DFT results

crystal  symmetry  system  functional  remark  result
Si2CGe  P3m1  neutral Si-on-C antisite (site 2 of 2), 32-atom cell  DFT-PBE  -  mean outward relaxation of the nearest neighbours around the defect 0.263 Å; maximum host-atom displacement 0.449 Å
HgMg3STe3  P3m1, #156  -  DFT-PBEsol  -  calculated width of the largest electronic gap close to EF 0.590 eV; calculated electronic gap between occupied and empty levels 0.590 eV
2H-SiC  -  (10-10) surface plane, film thickness: 5.4 Å, termination: H  rSCAN  doubtful: it includes the strain energy of another functional's geometry  excess energy per unit surface area vs. the bulk and free H2 molecules -0.043 J/m2
ScMnNi2P2  Pmc21  (010) surface, 13.7 Å film  DFT-PBEsol  -  D(E) averaged from about 0.2 eV below to about 0.2 eV above EF 0.691 states/eV per atom; degree of spin polarisation around EF -11.83 %; largest local magnetic moment (spin contribution) 2.880 μ_B
ZnGeN2  R3m, #160  -  DFT-PBE  -  lowest optical phonon frequency at Γ (imaginary shown as negative) 121.0 cm⁻¹
MnP-type PdSi  Pnma  (010) surface, 6.9 Å film  SevenNet-l3i5 (machine-learned potential)  -  E_surf 1.1 J/m2
In4B2As3P3  P1, #1  -  DFT-PBEsol  -  crystallographic density Dx 5.222 g/cm3; average nearest-neighbor distance 2.196 Å; a 6.737 Å; unit-cell parameter b 6.753 Å; lattice constant c 6.859 Å; average distance from As to the nearest atom 2.166 Å
SbGaSe2Te  R3m, #160  free-standing 2D crystal, 1 monolayer  DFT-PBE  doubtful  CBM depth below vacuum 4.3 eV